DFT results

| compound | case | theory | product bond length r(La–O) for the newly formed bond [Å] |
|---|---|---|---|
| hydroxylated α-Al2O3 (0001) with a bridging OH density of 15.3 nm⁻² | reaction O-H* + LaCp3 → O-La(C5H5)2* + CpH (first ligand exchange), computational cell spanning 1.37 nm^2 | r2SCAN+rVV10 | 2.67 |